First-principles data

Formula & Symmetry & Case & Method & Remark & Result \\
\hline
BaSr3Pd2Ag6Ga8 & Fmm2 & - & r2SCAN meta-GGA & - & average distance from Sr to its 18 nearest neighbors 3.529 Å \\
SnIrPtO6 & Cm & - & r2SCAN+D3(BJ) & - & volume 12.2 A^3/atom \\
Cd₄SSe₃ & C2/m & neutral Hᵢ, 32-atom host supercell, chemical potentials taken from the elemental phases & r2SCAN+D3(BJ)-ATM & doubtful: it includes the strain energy of another functional's geometry & E_f 0.72 eV \\
AsSb₄Y₅ & I4/mmm & (110) surface, 12.1 Å thick film & DFT-LDA & - & work function φ 4.44 eV \\